DFT results

free-standing wz-AlN(101̄0) (bulk space group P6_3mc, thickness of 6 cation layers), 1 Sc_Al in a bare 3×2 cell of 92 Å², dopants in the innermost layers / PBEsol on r²SCAN+rVV10 geometries (remark: not checked against measurements) / solution energy (taking up rock-salt ScN and giving off wurtzite AlN) 1.248 eV per Sc / magnitude of the change on doping in the vacuum-level step 0.04 eV
6-cation-layer unsupported (101) slab of anatase TiO₂ (space group I41/amd), 2×1 in-plane supercell, bare slab, 2 Sc replacing Ti plus 1 O vacancy in a 39 Å² cell, dopants in the film's middle layers / one-shot HSE06 on r²SCAN+rVV10 orbitals and geometries (remark: not checked against measurements) / solution energy (taking up bixbyite Sc2O3 and giving off rutile TiO2) 0.773 eV per Sc